Calculated properties

Crystal & Case & Functional & Remark & Result \\
\hline
Si(110), with one H on each top Si atom & etch step (*Si)(*SiH)2SiF + HCl(g) → (*Si)(*SiH)SiClF + *SiH2 (HCl breaking the Si-Si chain bond), 1.25 nm² cell & transition-state theory on HSE06-D3(BJ)//r2SCAN+rVV10 with a ωB97M-V cluster correction & r2SCAN+rVV10 missed its lab check on barriers & log10 of the rate of crossing the barrier in s⁻¹ (from the gas at 1 Torr, per free site, 25 °C) -26.3; log10 of the rate of crossing the barrier in s⁻¹ (from the gas at 1 Torr, per free site, 250 °C) -13.7; log10 of the rate of crossing the barrier in s⁻¹ (from the gas at 1 Torr, per free site, 600 °C) -6.9; log10 of the rate constant of crossing the barrier in s⁻¹ (from the adsorbed state, 25 °C) -20.2; log10 of the rate constant of crossing the barrier in s⁻¹ (from the adsorbed state, 250 °C) -6.5 \\
trimethylsilyl-passivated SiO$_2$ (101) surface (α-cristobalite model) with 2.4 ≡Si-O-SiMe3 and 2.4 OH per nm² & etch step (*O)Si(CH3)3 + H2O(g) → (*O)Si(CH3)2(OH) + CH4(g) (H2O replacing CH3), 1.63 nm² supercell & transition-state theory on ωB97M-V//r2SCAN+rVV10 with a CCSD(T) cluster correction & r2SCAN+rVV10 missed its lab check on barriers & log10 of the rate of crossing the barrier in s⁻¹ (from the gas at 1 Torr, per free site, 250 °C) -14.5; log10 of the rate of crossing the barrier in s⁻¹ (from the gas at 1 Torr, per free site, 600 °C) -7.9; log10 of the rate constant of crossing the barrier in s⁻¹ (from the adsorbed state, 25 °C) -27.5; log10 of the rate constant of crossing the barrier in s⁻¹ (from the adsorbed state, 250 °C) -10.3; log10 of the rate constant of crossing the barrier in s⁻¹ (from the adsorbed state, 600 °C) -1.2 \\